Calculated properties

## orthorhombic Pca2₁ HfO2, (111)-oriented film under +1% epitaxial (biaxial) strain, coherent polarization switching through the tetragonal phase
HSE06 on r2SCAN+rVV10 geometries results
remark: not checked against measurements
transition-state energy for polarization switching, relative to the initial polar state: 78.4 meV per formula unit